{"compound": "monoclinic CsKCeI5Br", "space_group": "Cm, monoclinic", "system": "2 + 2 superlattice", "method": "r²SCAN", "remark": "doubtful", "hole effective mass (harmonic mean over directions) [mₑ]": 1.466}
{"compound": "monoclinic B4SbAsP2", "space_group": "Pm, monoclinic", "system": "2 + 2 superlattice", "method": "r²SCAN", "hole effective mass (harmonic mean over directions) [mₑ]": 0.323}
{"compound": "orthorhombic BaSrTi2O6", "space_group": "Pmm2, orthorhombic", "system": "1 + 1 superlattice", "method": "GGA-PBEsol", "remark": "doubtful", "hole effective mass (harmonic mean over directions) [mₑ]": 1.272}
{"compound": "monoclinic Cu2AlGaO4", "space_group": "P2/c, monoclinic", "system": "2 + 2 superlattice", "method": "AM05", "remark": "doubtful", "hole effective mass (harmonic mean over directions) [mₑ]": 1.966}
{"compound": "monoclinic Mg2ZnCdSSe3", "space_group": "Cm, monoclinic", "system": "1 + 1 superlattice", "method": "HLE16", "hole effective mass (harmonic mean over directions) [mₑ]": 0.769}
{"compound": "SrAgBiS3", "space_group": "P21/m", "method": "LDA", "remark": "doubtful", "hole effective mass (harmonic mean over directions) [mₑ]": 1.238}
{"compound": "NaLiB2C2", "space_group": "P-3m1", "system": "1 + 1 superlattice", "method": "GGA-PBEsol", "remark": "doubtful", "hole effective mass (harmonic mean over directions) [mₑ]": 0.586}
{"compound": "CsLuTe2", "space_group": "R-3m", "method": "HSE", "hole effective mass (harmonic mean over directions) [mₑ]": 0.328}